Within LAK on r²SCAN geometries, an O atom (bonded to 1 In, 1 Ga and 2 Zn at 1.88 to 2.18 Å) in InGaZnO4 (amorphous, quench rate = 270 K/ps) (pristine, quenched model 3) (remark: such values missed their lab check; a learned potential made the glass) is found to have a ¹⁷O C_Q of 2.27 MHz.